Computed values

Q: What does DFT-LDA give for HfW2MoN2 (P4mm)?
A: The density is 15.28 g/cm³, the mean distance to the nearest neighbour is 2.143 Å, the lattice constant a is 3.072 Å, the lattice constant c is 7.719 Å and the mean distance from the Mo site to its first shell of neighbours is 2.058 Å.

Q: What does DFT (PBEsol) give for MgHg2O3 (Cmc21)?
A: The density is 8.497 g/cm³, the mean distance to the nearest neighbour is 2.058 Å, the lattice constant a is 10.64 Å, the lattice constant b is 6.218 Å, the lattice constant c is 5.595 Å and the mean distance from the Hg site to its 4 nearest neighbours is 2.269 Å.

Q: What does DFT (PBEsol) give for Ag6CS (P-6m2)?
A: The density is 8.826 g/cm³, the mean distance to the nearest neighbour is 2.421 Å, the lattice constant a is 4.415 Å, the lattice constant c is 7.706 Å and the mean distance from the Ag site to its first shell of neighbours is 2.719 Å.

Q: What does DFT (PBE) give for CoAg4Al7 (P2/m) (at 4 GPa)?
A: The density is 5.814 g/cm³, the mean distance to the nearest neighbour is 2.553 Å and the mean distance from the Ag site to its 10 nearest neighbours is 2.778 Å.

Q: What does r2SCAN meta-GGA give for Ru4Pb3Si (R3)?
A: The density is 12.36 g/cm³, the mean distance to the nearest neighbour is 2.512 Å, the lattice constant a is 7.523 Å, the lattice constant c is 8.668 Å and the mean distance from the Pb site to its 13 nearest neighbours is 3.025 Å.

Task: estimate the r2SCAN meta-GGA result for CaAu3 (I4/mmm).
Answer: density 13.21 g/cm³, mean distance to the nearest neighbour 3.012 Å, lattice constant a 4.375 Å, lattice constant c 8.284 Å and mean distance from the Au site to its 12 nearest neighbours 3.039 Å

Task: estimate the DFT (PBEsol) result for InP (I4/mcm).
Answer: density 6.018 g/cm³, mean distance to the nearest neighbour 2.717 Å, lattice constant a 6.885 Å, lattice constant c 6.789 Å and mean distance from the P site to its 2 nearest neighbours 2.624 Å
When InP (F-43m) is measured, the density is 4.79 g/cm³ (theoretical density).

Q: What does DFT (PBE) give for Co2NiSi6 (Cmcm)?
A: The density is 4.926 g/cm³, the mean distance to the nearest neighbour is 2.316 Å, the lattice constant a is 5.372 Å, the lattice constant b is 16.13 Å and the lattice constant c is 5.371 Å.

Task: estimate the DFT (PBEsol) result for La2Ni8ZnGa (P-6m2).
Answer: density 8.508 g/cm³, mean distance to the nearest neighbour 2.495 Å, lattice constant a 5.077 Å, lattice constant c 7.716 Å and mean distance from the Zn site to its 6 nearest neighbours 2.448 Å

Task: estimate the PBE+D3(BJ) result for SnCdO2 (P21/m).
Answer: density 6.354 g/cm³, mean distance to the nearest neighbour 2.137 Å, lattice constant a 5.091 Å, lattice constant b 3.518 Å, lattice constant c 7.799 Å and β of the conventional cell 100.1 °

Task: estimate the DFT (PBEsol) result for CoPtSi4 (P4/mmm).
Answer: density 7.158 g/cm³, mean distance to the nearest neighbour 2.349 Å, lattice constant a 3.832 Å, lattice constant c 5.789 Å and mean distance from the Pt site to its 8 nearest neighbours 2.486 Å

Q: What does DFT (PBE) give for Al2S3 (C2/m)?
A: The density is 2.603 g/cm³, the mean distance to the nearest neighbour is 2.291 Å, the lattice constant a is 15.46 Å, the lattice constant b is 3.624 Å, the lattice constant c is 7.013 Å and the β of the conventional cell is 102.9 °.
In the lab, Al2S3 (wurtzite, P63mc) shows a density of 2.55 g/cm³.

Task: estimate the DFT (PBE) result for HfVN2 (P-6m2).
Answer: density 10.48 g/cm³, mean distance to the nearest neighbour 2.146 Å, lattice constant a 2.967 Å, lattice constant c 5.350 Å and mean distance from the V site to its 6 nearest neighbours 2.118 Å

Q: What does PBE+D3(BJ) give for MoSTe (R3m)?
A: The density is 7.059 g/cm³, the mean distance to the nearest neighbour is 2.513 Å, the lattice constant a is 3.320 Å, the lattice constant c is 18.90 Å and the mean distance from the Mo site to its 6 nearest neighbours is 2.562 Å.

Task: estimate the DFT (PBE) result for Fe2Pt3Co3 (P-4m2).
Answer: density 13.83 g/cm³, mean distance to the nearest neighbour 2.605 Å, lattice constant a 3.743 Å, lattice constant c 7.487 Å and mean distance from the Co site to its 12 nearest neighbours 2.635 Å

Q: What does DFT (PBE) give for Nb2BO (R-3m)?
A: The density is 7.382 g/cm³, the mean distance to the nearest neighbour is 2.247 Å, the lattice constant a is 3.198 Å, the lattice constant c is 16.20 Å and the mean distance from the B site to its 6 nearest neighbours is 2.203 Å.

Task: estimate the rVV10 result for WMoSe4 (P-6m2).
Answer: density 7.719 g/cm³, mean distance to the nearest neighbour 2.572 Å, lattice constant a 3.354 Å, lattice constant c 13.15 Å and mean distance from the Se site to its 3 nearest neighbours 2.572 Å

Q: What does DFT (PBEsol) give for NbCoPb (F-43m) (+3% biaxial strain parallel to (110))?
A: The density is 10.84 g/cm³, the mean distance to the nearest neighbour is 2.565 Å, the shortest distance from Nb to its first shell of neighbours is 2.544 Å, the longest distance from Nb to its first shell of neighbours is 2.687 Å and the strain normal to the (110) plane is -2.860 %.

Q: What does DFT (PBE) give for NdAlO3 (R-3c)?
A: The density is 6.753 g/cm³, the mean distance to the nearest neighbour is 2.007 Å, the lattice constant a is 5.359 Å, the lattice constant c is 13.01 Å and the mean distance from the Nd site to its 12 nearest neighbours is 2.679 Å.
When NdAlO3 (R-3c) is measured, the density is 7030 kg/m³ and a = 5.339, c = 12.999 Å (trigonal).

Task: estimate the DFT (PBEsol) result for TlGaSb2 (P-4m2).
Answer: density 6.626 g/cm³, mean distance to the nearest neighbour 2.723 Å, lattice constant a 4.493 Å, lattice constant c 6.426 Å and mean distance from the Ga site to its 4 nearest neighbours 2.682 Å

Task: estimate the DFT (PBE) result for BaAg3Ga4 (P4/mmm) (remark: doubtful).
Answer: density 6.718 g/cm³ and lattice constant c 8.395 Å

Task: estimate the DFT (PBEsol) result for Ta5Ge3 (P63/mcm).
Answer: density 14.23 g/cm³, mean distance to the nearest neighbour 2.622 Å, lattice constant a 7.571 Å, lattice constant c 5.278 Å and mean distance from the Ge site to its 11 nearest neighbours 2.782 Å
In the lab, it shows a = 7.58, c = 5.23 Å (D8_8).

Q: What does DFT (PBEsol) give for Ba2LaCu3O6 (P4/mmm)?
A: The density is 6.419 g/cm³, the mean distance to the nearest neighbour is 2.099 Å, the lattice constant a is 3.895 Å, the lattice constant c is 11.94 Å and the mean distance from the Cu site to its first shell of neighbours is 1.920 Å.

Q: What does DFT (PBE) give for ordered Nb0.5Ta0.5B (P4/mmm)?
A: The density is 10.06 g/cm³, the mean distance to the nearest neighbour is 2.301 Å, the lattice constant a is 3.255 Å, the lattice constant c is 4.603 Å and the mean distance from the B site to its 6 nearest neighbours is 2.302 Å.